r²SCAN+rVV10 run on amorphous SiO2 surface carrying 4.1 × 10¹⁴ OH/cm², loss peak (mostly the O-H stretch of hydrogen-bonded OH bonded to Si) in the infrared difference spectrum (after less before, reacting groups only, field normal to the surface, 20 cm-1 line width) of the step O-H* + O-Ru(EtCp)* → (O)2Ru* + EtCpH (earlier: Ru(EtCp)(dmpd) binds at O-H and loses dmpd as Hdmpd; dmpd = 2,4-dimethylpentadienyl), slab model with a cell area of 1.5 nm² (remark: such values missed their lab check in r2SCAN+rVV10; one small patch, and a learned potential made the glass; the product may have lower forms) finished: harmonic wavenumber = 2783 cm-1
DD-r²SCAN run on cubic BAs (F-43m), Mn on B's site, in its lowest form at each charge (remark: not checked against measurements) finished: isotropic principal value of the elastic dipole (positive if it expands the crystal) (charge -1, Fermi level at the valence band top) = 16.1 eV
r²SCAN+rVV10 run on clean GaN(10-10) slab, C atom (bonded to O and 2 C, and to N of the surface) of intact adsorbed acetylacetone (enol), areal coverage of 1.01 per square nanometer (remark: at best metastable, as a reacted form is lower) finished: bond length C-O = 1.39 Å, shortest bond length C-C = 1.52 Å, longest bond length C-C = 1.58 Å, bond length C-N (to the surface) = 1.55 Å, height above the adsorbate-free surface's top heavy atom = 1.6 Å
r²SCAN+rVV10//rev-vdW-DF2 run on CH3CHO on the (001) face of Al/Cu-terminated η2-CuAl in the b < c < a setting (remark: the same calculation in rev-vdW-DF2 missed its lab check on binding energies) finished: harmonic free energy of adsorption at 10 Pa (200 °C) = -0.62 eV, harmonic free energy of adsorption at 10 Pa (300 °C) = -0.35 eV, harmonic free energy of adsorption at 10 Pa (400 °C) = -0.08 eV
rev-vdW-DF2 run on NH2/NH-terminated β-Si3N4(0001) (6.0 NH2 nm⁻², 6.0 NH nm⁻²), band of the rock of NH2 bonded to Si (the highest in wavenumber of 3 such; one mode per cell) at the reacting site after the step N-H* + Hf(NMe2)4 → N-Hf(NMe2)3* + HNMe2, slab model with a cell area of 1.5 nm² (remark: not checked against measurements; the product may have lower forms) finished: infrared intensity (per cell, field normal to the surface) = 7.3 km/mol
harmonic transition-state theory on rev-vdW-DF2 run on the reaction Ru(cyclo[CCHCHCHCH])(Cp)* → Ru(Cp)* + cyclo[CCHCHCHCH]* on Ru(10-11) (remark: this method missed its lab check on barriers; an adsorbate's ring lies on the surface, and has nearly left its metal) finished: log10 of the forward rate constant in s⁻¹ (200 °C) = 7.0, log10 of the forward rate constant in s⁻¹ (300 °C) = 8.0, log10 of the forward rate constant in s⁻¹ (400 °C) = 8.7
ωB97M-V//ωB97X-D3(BJ) run on gaseous Ni(CO)3(PMe3), name: tricarbonyl(trimethylphosphine)nickel (remark: the ion is at best metastable) finished: C 2p share of the extra electron's orbital in the fragmented anion = 63 %, O 2p share of the extra electron's orbital in the fragmented anion = 23 %, share of the extra electron's orbital in the fragmented anion that lies outside the free atoms' occupied shells = 12 %, root-mean-square radius of the extra electron's orbital in the fragmented anion = 2.4 Å
LAK on r²SCAN geometries run on non-crystalline In2O3, O atom (bonded to 4 In; 2.75 Å from the defect) at interstitial H (charge -1; as H on metal; nearest metals In at 1.9 Å, In at 2.1 Å, In at 2.9 Å, In at 3.3 Å and In at 3.4 Å) (remark: such values missed their lab check; a learned potential made the glass; usually not the lowest form at this charge) finished: quadrupole coupling C_Q of ¹⁷O = 1.92 MHz